First-principles data

Task: estimate the r2SCAN result for a vanadium atom occupying an Al lattice site in rhombohedral lanthanum aluminate (R-3c) (lowest-energy configuration for each charge state) (remark: not checked against measurements).
Answer: transition level above valence band (+2/+1) 1.41 eV

Q: What does HSE06 give for Li on Al's site in Al7BN8 (Cm) (an ordered alloy, on the 4b site with 4 N neighbours at a mean 1.90 Å) (remark: the host's gap may be too narrow)?
A: The transition level above valence band (+2/+1) is 0.82 eV and the transition level below conduction band (+2/+1) is 4.23 eV.

Q: What does DD-RSH-CAM give for a Nb atom occupying a Si lattice site (NbSi) in ordered Ge0.25Si0.75 (P-4m2) (ordered alloy, 2g site coordinated by 2 Si and 2 Ge, mean distance 2.38 Å) (remark: less sure for a partly filled d or f shell; a charge may not be stable; this method missed its lab check)?
A: The transition level above valence band (+1/0) is 0.47 eV, the transition level below conduction band (+1/0) is 0.39 eV and the transition level above valence band (0/-1) is 0.50 eV.

Task: estimate the HSE06 result for Nb on Mg's site in MgAl2O4 spinel (Fd-3m) (remark: less sure for a partly filled d or f shell; a charge may not be stable; the carriers may be the host's own; the host's gap may be too narrow).
Answer: transition level above valence band (0/-2) 7.08 eV and transition level below conduction band (0/-2) 0.10 eV

Task: estimate the HSE06 result for the Co interstitial (Co_i) in ordered In0.25Al0.75As (P-43m) (alloy with an ordered atomic arrangement) (remark: a lower state may be missing; less sure for a partly filled d or f shell; a charge may not be stable; this method missed its lab check).
Answer: transition level above valence band (+2/+1) 0.14 eV and transition level below conduction band (+2/+1) 2.01 eV

Task: estimate the G₀W₀@r²SCAN + r²SCAN relaxation energies result for an Ag atom occupying a Ti lattice site (AgTi) in cubic strontium titanate (remark: less sure for a partly filled d or f shell; the host's gap is unsure; not converged with the cell's size; not checked against measurements).
Answer: transition level above valence band (-2/-3) 2.27 eV

Q: What does r2SCAN give for Be on In's site next to O on P's site in zinc-blende InP (F-43m) (in its lowest form at each charge) (remark: one charge would lose its carrier to a band)?
A: The transition level above valence band (+2/0) is -0.11 eV, the pressure coefficient of the transition level's height above the valence band (+2/0) is -147 meV/GPa and the pressure coefficient of the transition level's depth below the conduction band (+2/0) is 232 meV/GPa.

Task: estimate the DD-RSH-CAM result for an Ir atom occupying a Li lattice site (IrLi) in ferroelectric lithium niobate (R3c) (remark: spin-orbit coupling matters here, and is left out; less sure for a partly filled d or f shell; an unsure finite-size correction; the carriers may be the host's own; a charge may not be stable).
Answer: transition level above valence band (+6/+5) 0.89 eV and transition level below conduction band (+6/+5) 5.31 eV

Task: estimate the r2SCAN result for nitrogen incorporated in place of oxygen in an amorphous Ga-Zn-O network (Ga-to-Zn ratio of 1 to 1) (O site, originally CN = 4 with r(Ga–O) = 1.85, 1.89 Å and r(Zn–O) = 2.12, 2.25 Å) (remark: a learned potential made the glass; not checked against measurements, and a related check on crystals missed; one site in one model).
Answer: transition level above valence band (+1/-1) 0.33 eV

Task: estimate the HSE06 + a hydrogenic model with r²SCAN's band mass result for a C atom occupying a Se lattice site (CSe) in rock-salt lead selenide (Fm-3m) (remark: spin-orbit coupling matters here, and is left out; this method missed its lab check).
Answer: transition level above valence band (0/-1) 0.00 eV, transition level below conduction band (0/-1) 0.72 eV, transition level above valence band (-1/-2) 0.00 eV and transition level below conduction band (-1/-2) 0.72 eV

Q: What does DD-RSH-CAM give for a Cl atom occupying a Te lattice site (ClTe) in ordered Mg0.75Cd0.25Te (P-43m) (alloy with an ordered atomic arrangement) (remark: spin-orbit coupling matters here, and is left out; this method missed its lab check)?
A: The transition level above valence band (+1/-1) is 2.70 eV and the transition level below conduction band (+1/-1) is 0.66 eV.

Task: estimate the r²SCAN with HSE06 band edges result for an As atom occupying a Zn lattice site (AsZn) in ordered Mg0.125Zn0.875Se (F-43m) (alloy with ordered site occupancy, 4b crystallographic site with 4 adjacent selenium atoms, 2.47 Å away on average) (remark: a charge may not be stable; the host's gap may be too narrow).
Answer: transition level above valence band (+2/+1) 0.13 eV and transition level below conduction band (+2/+1) 2.37 eV

Q: What does DD-RSH-CAM give for an Ir atom occupying a Ga lattice site (IrGa) in α-gallium oxide (R-3c) (remark: spin-orbit coupling matters here, and is left out; not converged with the cell's size; less sure for a partly filled d or f shell; a charge may not be stable; the carriers may be the host's own; the host's gap may be too wide)?
A: The transition level above valence band (+4/+3) is 0.24 eV and the transition level below conduction band (+4/+3) is 5.65 eV.

Task: estimate the DD-r²SCAN result for the C-F pair (CO–FO) in corundum (alumina) (lowest-energy configuration for each charge state) (remark: the pair may not be bound; the spin is unsure; its two charges lie on unlike sites or axes; not checked against measurements).
Answer: transition level above valence band (+2/+1) 3.45 eV, pressure coefficient of the transition level's height above the valence band (+2/+1) -6 meV/GPa and pressure coefficient of the transition level's depth below the conduction band (+2/+1) 56 meV/GPa

Q: What does r²SCAN+rVV10 with HSE06 band edges give for the F interstitial (F_i) in ordered Ga0.5Al0.5Sb (P-4m2) (alloy with an ordered atomic arrangement) (remark: a charge may not be stable; a lower state may be missing; spin-orbit coupling matters here, and is left out)?
A: The transition level above valence band (+1/-1) is 0.07 eV and the transition level below conduction band (+1/-1) is 1.02 eV.

Q: What does r²SCAN+rVV10 with HSE06 band edges give for a Pd atom occupying a Bi lattice site (PdBi) in rhombohedral bismuth telluride (remark: spin-orbit coupling matters here, and is left out; less sure for a partly filled d or f shell; a charge may not be stable; this method missed its lab check)?
A: The transition level above valence band (-1/-3) is 0.69 eV and the transition level below conduction band (-1/-3) is 0.16 eV.

Q: What does DD-RSH-CAM give for interstitial Au in BN (F-43m) (remark: a lower state may be missing; not converged with the cell's size; spin-orbit coupling matters here, and is left out; less sure for a partly filled d or f shell; the guest may have taken a host atom's site; this method missed its lab check)?
A: The transition level above valence band (+2/+1) is 1.27 eV, the transition level below conduction band (+2/+1) is 5.27 eV, the transition level above valence band (+1/-1) is 3.38 eV and the transition level below conduction band (+1/-1) is 3.16 eV.

Q: What does DD-r²SCAN give for Si on Hf's site next to W on Hf's site in monoclinic HfO2 (P21/c) (net spin 1 μB at charge -1 and 2 μB at charge -2, in a metastable form at charge -2) (remark: may be a broken-symmetry spin state)?
A: The transition level above valence band (-1/-2) is 5.69 eV and the transition level below conduction band (-1/-2) is 0.89 eV.

Q: What does DD-r²SCAN give for Cu on Si's site in Si2N2O (Cmc21) (net spin 3 μB at charge 0 and 2 μB at charge -1)?
A: The transition level above valence band (0/-1) is 2.06 eV and the transition level below conduction band (0/-1) is 5.98 eV.

Q: What does HSE06 give for a Co atom occupying a Sn lattice site (CoSn) in rutile tin dioxide (lowest-energy configuration for each charge state) (remark: the spin is unsure; not checked against measurements)?
A: The transition level above valence band (+1/0) is 0.14 eV, the pressure coefficient of the transition level's height above the valence band (+1/0) is -1 meV/GPa and the pressure coefficient of the transition level's depth below the conduction band (+1/0) is 56 meV/GPa.

Q: What does r²SCAN+rVV10 with HSE06 band edges + a hydrogenic model with r²SCAN's band mass give for Li on Sb's site in rhombohedral Sb2Te3 (R-3m) (remark: an unsure finite-size correction; spin-orbit coupling matters here, and is left out; this method missed its lab check)?
A: The transition level above valence band (0/-1) is 0.00 eV, the transition level below conduction band (0/-1) is 0.43 eV, the transition level above valence band (-1/-2) is 0.00 eV and the transition level below conduction band (-1/-2) is 0.43 eV.

Q: What does HSE06 give for the Nb-Y pair (NbZr–YZr) in monoclinic zirconia (lowest-energy configuration for each charge state) (remark: its two charges lie on unlike sites or axes; not checked against measurements)?
A: The transition level above valence band (0/-1) is 4.05 eV, the pressure coefficient of the transition level's height above the valence band (0/-1) is 10 meV/GPa and the pressure coefficient of the transition level's depth below the conduction band (0/-1) is -13 meV/GPa.

Task: estimate the r2SCAN result for O at an interstitial site in amorphous In-Zn oxide (In:Zn = 5:1 at. ratio) (at a site where it relaxes in charge state 0 to a peroxide ion, with O–In bonds of 2.19, 2.20 and 2.64 Å on one O and 2.13 and 2.29 Å on the other) (remark: a learned potential made the glass; not checked against measurements, and a related check on crystals missed; one site in one model; includes a lasting rearrangement of the glass).
Answer: transition level above valence band (0/-2) 0.56 eV

Q: What does HSE06 give for interstitial Mo in Al2SbAs (P-4m2) (an ordered alloy) (remark: a lower state may be missing; spin-orbit coupling matters here, and is left out; less sure for a partly filled d or f shell; a charge may not be stable; this method missed its lab check)?
A: The transition level above valence band (+2/+1) is 0.16 eV and the transition level below conduction band (+2/+1) is 1.18 eV.

Task: estimate the r²SCAN with HSE06 band edges + a hydrogenic model with r²SCAN's band mass result for an I atom occupying a Se lattice site (ISe) in ordered ZnSe0.25S0.75 (P-43m) (alloy with an ordered atomic arrangement) (remark: the host's gap may be too narrow; this method missed its lab check).
Answer: transition level above valence band (+1/0) 3.00 eV and transition level below conduction band (+1/0) 0.03 eV

Q: What does HSE06 give for As on Se's site in α-GeSe (Pnma) (remark: may be too deep; a charge may not be stable; not checked against measurements)?
A: The transition level above valence band (0/-1) is 0.18 eV.

Q: What does DD-RSH-CAM give for the Ag interstitial (Ag_i) in Ta3N5 (tantalum(V) nitride) (Cmcm) (remark: a lower state may be missing; less sure for a partly filled d or f shell; a charge may not be stable; this method missed its lab check)?
A: The transition level above valence band (+3/+1) is 0.03 eV and the transition level below conduction band (+3/+1) is 2.28 eV.

Task: estimate the DD-r²SCAN result for As on Ge's site next to As on Ge's site in diamond-cubic Ge (Fd-3m) (in its lowest form at each charge) (remark: the pair may not be bound).
Answer: transition level above valence band (+2/+1) 0.13 eV, pressure coefficient of the transition level's height above the valence band (+2/+1) 8 meV/GPa and pressure coefficient of the transition level's depth below the conduction band (+2/+1) 41 meV/GPa

Task: estimate the r²SCAN+rVV10 + spin-orbit coupling result for the Cl adatom at the Se surface of suspended single-layer Janus 2H-WSSe (remark: such values missed their lab check).
Answer: transition level above valence band (0/-1) 0.38 eV, transition level below conduction band (0/-1) 1.20 eV and transition level relative to the vacuum level (0/-1) -5.04 eV

Task: estimate the HISS result for Zn on In's site next to a vacancy of In in bixbyite In2O3 (Ia-3) (on the In site with 6 O neighbours at a mean 2.18 Å and the In site with 6 O neighbours at a mean 2.19 Å, net spin 4 μB at charge +2 and 3 μB at charge +1) (remark: the same atoms are lower as another defect; the spin is unsure; the host itself traps this carrier about as well; this method missed its lab check).
Answer: transition level above valence band (+2/+1) 0.96 eV and transition level below conduction band (+2/+1) 2.59 eV

Task: estimate the DD-RSH-CAM result for a Ce atom occupying a Zr lattice site (CeZr) in zircon (ZrSiO4) (remark: less sure for a partly filled d or f shell; not checked against measurements).
Answer: transition level above valence band (0/-1) 4.65 eV and transition level below conduction band (0/-1) 3.35 eV

Task: estimate the HSE06 result for Au on Si's site next to Te on Si's site in diamond cubic Si (Fd-3m) (in its lowest form at each charge).
Answer: transition level above valence band (0/-1) 0.93 eV, pressure coefficient of the transition level's height above the valence band (0/-1) -2 meV/GPa and pressure coefficient of the transition level's depth below the conduction band (0/-1) -16 meV/GPa